DFT results

Q: What does DFT (r2SCAN) give for the (0001) face of trigonal Ti2W2Au2C3 (P-3m1)?
A: The γ_surf is 1.24 J/m2.

Task: estimate the DFT (r2SCAN) result for tetragonal VNiPt2 (I4/mmm).
Answer: net magnetization 0.00 μB per atom

Task: estimate the DFT (r2SCAN) result for the (011) face of orthorhombic RbGa3O5 (P212121).
Answer: VBM depth below vacuum 5.80 eV

Q: What does DFT (r2SCAN) give for ScMn2N (P4/nmm)?
A: The mean atomic volume is 13.0 Å³ per atom.

Task: estimate the r²SCAN+U result for Na2FeAlO4 (I-4).
Answer: mass density 3.12 g/cm3 and energy relative to competing phases 41 meV/atom

Q: What does HSEsol give for rhombohedral Sn2W3O8 (R3m)?
A: The ΔE_f is -1.80 eV atom⁻¹.

Q: What does r²SCAN+U give for monoclinic Ti3SnNb2O13 (P2/m)?
A: The mass density is 4.37 g/cm3 and the energy relative to competing phases is 54 meV/atom.

Task: estimate the DFT (r2SCAN) result for rhombohedral Cu3AuAl4O8 (R-3m).
Answer: ΔE_f -2.24 eV atom⁻¹

Q: What does DFT-PBEsol give for trigonal Y8Ir (P-3m1)?
A: The net magnetization is 0.00 μB per atom.

Q: What does r²SCAN+rVV10 give for LiGdMg2(BF4)8 (P-1)?
A: The calculated VBM–CBM gap is 5.14 eV.

Q: What does r²SCAN+rVV10 give for trigonal BaSr8In12Se15 (P31m)?
A: The mean atomic volume is 29.6 Å³ per atom.

Q: What does r²SCAN+rVV10 give for the (1-10) face of triclinic TlAgMg3Te5 (P1)?
A: The γ_surf is 0.42 J/m2.

Q: What does r²SCAN+rVV10 give for the (021) face of orthorhombic TiTa3S6 (Cmcm)?
A: The γ_surf is 1.30 J/m2.

Task: estimate the DFT (r2SCAN) result for tetragonal Co8Au (I4/mmm).
Answer: calculated VBM–CBM gap 0.00 eV

Task: estimate the r²SCAN+U+rVV10 result for monoclinic Sr2NiF6 (P21/c).
Answer: ΔE_f -3.60 eV atom⁻¹

Task: estimate the hybrid DFT (HSE06) result for Bi3SbO8 (P-1).
Answer: calculated VBM–CBM gap 3.00 eV

Q: What does r²SCAN+rVV10 give for Zr2O3Te (Pcca)?
A: The ΔE_f is -3.08 eV atom⁻¹.

Q: What does DFT (r2SCAN) give for the (111) face of orthorhombic Pd6SiAs (Pmc21)?
A: The γ_surf is 1.35 J/m2.

Task: estimate the DFT (r2SCAN) result for the (111) face of tetragonal Ni2CuZn2Si (P4/mmm) (spin-paired calculation).
Answer: γ_surf 1.50 J/m2

Q: What does r²SCAN+U+rVV10 give for monoclinic CuGeSiO5 (P21/m)?
A: The mean atomic volume is 11.8 Å³ per atom.

Task: estimate the r²SCAN+rVV10 result for cubic SrMgZn3Se5 (P213).
Answer: mass density 4.77 g/cm3, energy relative to competing phases 99 meV/atom and cohesive energy E_c 3.40 eV atom⁻¹

Task: estimate the DFT (r2SCAN) result for trigonal CoIr2 (P-3m1).
Answer: site magnetic moment (max.) 2.00 μ_B, μ_0M_s 0.00 T, Fermi-level spin polarization magnitude 0.00 % and FM stabilisation energy against the most favourable competing order -25 meV per magnetic atom

Q: What does r²SCAN+rVV10 give for InSbS3 (R-3)?
A: The mean atomic volume is 24.4 Å³ per atom.

Task: estimate the r²SCAN+rVV10 result for AcI3 (P21/m).
Answer: mass density 5.08 g/cm3, energy relative to competing phases 40 meV/atom and cohesive energy E_c 3.85 eV atom⁻¹